Computed values

* GdEr4Al15 in R-3m: DFT-r2SCAN first-neighbor distance r(Al–Al) 2.71 Å, minimum erbium–aluminum bond distance d$_{min}$ 2.95 Å, minimum gadolinium–aluminum bond distance d$_{min}$ 3.03 Å
* BaCrMg$_{2}$N$_{4}$ in Pmn2$_{1}$, #31: DFT-r2SCAN minimum chromium–nitrogen bond distance d$_{min}$ 1.72 Å, minimum magnesium–nitrogen bond distance d$_{min}$ 2.06 Å, minimum barium–nitrogen bond distance d$_{min}$ 2.61 Å
* OS$_{2}$Sb$_{2}$ in C2/m, #12: r2SCAN+rVV10 minimum antimony–oxygen bond distance d$_{min}$ 2.03 Å, minimum antimony–sulfur bond distance d$_{min}$ 2.44 Å
* AsAuTe in Ima2, #46: r2SCAN+rVV10 minimum gold–arsenic bond distance d$_{min}$ 2.56 Å, minimum arsenic–tellurium bond distance d$_{min}$ 2.62 Å
* CsF$_{8}$I in P4/nmm, #129: DFT-r2SCAN minimum iodine–fluorine bond distance d$_{min}$ 1.91 Å, minimum cesium–fluorine bond distance d$_{min}$ 3.16 Å
* Au$_{5}$Ba$_{7}$ in C2/m, #12: DFT-r2SCAN minimum barium–gold bond distance d$_{min}$ 3.26 Å
* C$_{36}$H$_{36}$Fe$_{2}$O$_{2}$S$_{2}$Sn in P1, #1: r2SCAN+rVV10 minimum hydrogen–carbon bond distance d$_{min}$ 1.08 Å, first-neighbor distance r(C–C) 1.38 Å, minimum oxygen–sulfur bond distance d$_{min}$ 1.50 Å, minimum iron–carbon bond distance d$_{min}$ 2.01 Å, minimum tin–carbon bond distance d$_{min}$ 2.14 Å
* Cu$_{2}$Ga$_{4}$Zr$_{3}$ in C2/m, #12: DFT-r2SCAN minimum copper–gallium bond distance d$_{min}$ 2.37 Å, minimum zirconium–gallium bond distance d$_{min}$ 2.86 Å
* Ni14IrZn in Amm2: DFT-r2SCAN first-neighbor distance r(Ni–Ni) 2.45 Å, minimum nickel–iridium bond distance d$_{min}$ 2.49 Å, minimum nickel–zinc bond distance d$_{min}$ 2.49 Å
* C$_{2}$NbSn$_{2}$V$_{3}$ in P3m1, #156: DFT-r2SCAN minimum vanadium–carbon bond distance d$_{min}$ 2.05 Å, minimum niobium–carbon bond distance d$_{min}$ 2.19 Å, minimum vanadium–tin bond distance d$_{min}$ 2.87 Å
* FeN$_{3}$Np$_{2}$ in Immm, #71: DFT-r2SCAN minimum iron–nitrogen bond distance d$_{min}$ 1.87 Å, minimum neptunium–nitrogen bond distance d$_{min}$ 2.32 Å
* Ac$_{3}$K$_{4}$NdS$_{8}$ in R$\bar{3}$m, #166: r2SCAN+rVV10 minimum neodymium–sulfur bond distance d$_{min}$ 2.90 Å, minimum actinium–sulfur bond distance d$_{min}$ 2.98 Å, minimum potassium–sulfur bond distance d$_{min}$ 3.23 Å
* S$_{8}$Sc$_{5}$Y$_{3}$ in R$\bar{3}$m, #166: DFT-r2SCAN minimum scandium–sulfur bond distance d$_{min}$ 2.61 Å, minimum yttrium–sulfur bond distance d$_{min}$ 2.73 Å
* LiRhSn4 in I4/mcm: DFT-r2SCAN minimum rhodium–tin bond distance d$_{min}$ 2.81 Å, minimum lithium–rhodium bond distance d$_{min}$ 2.85 Å
* Am$_{6}$MoO$_{12}$ in R$\bar{3}$, #148: DFT-r2SCAN minimum molybdenum–oxygen bond distance d$_{min}$ 1.96 Å, minimum americium–oxygen bond distance d$_{min}$ 2.23 Å
* C$_{16}$H$_{14}$CdO$_{7}$ in P$\bar{1}$, #2: r2SCAN+rVV10 minimum hydrogen–oxygen bond distance d$_{min}$ 0.98 Å, minimum hydrogen–carbon bond distance d$_{min}$ 1.08 Å, minimum carbon–oxygen bond distance d$_{min}$ 1.25 Å, first-neighbor distance r(C–C) 1.38 Å, minimum cadmium–oxygen bond distance d$_{min}$ 2.21 Å